First-principles data

When RuI3 (P63/mcm) (+1.5% shear strain between [0001] and [1-100]) is calculated with rev-vdW-DF2, the density of electronic states g(E) within roughly 0.2 eV on either side of the Fermi level is 0.958 states/eV per atom, the ΔE vs. the undeformed cell is 0.116 meV atom⁻¹ and the shear stress σ_s is 0.080 GPa.

When PbLi2Dy (Fm-3m) is calculated with MACE-MPA-0 (machine-learned potential), the V/N is 19.9 A^3/atom.

When TiMo3S6Te2 (P3m1) (on the lattice of ZrMo3S6Te2) is calculated with LDA, the density of electronic states g(E) within roughly 0.4 eV on either side of the Fermi level is 0.236 states/eV per atom.

We ran LDA on Al6NiCu3Co2 (Pm) and found that its density of electronic states g(E) within roughly 0.4 eV on either side of the Fermi level is 0.388 states/eV per atom.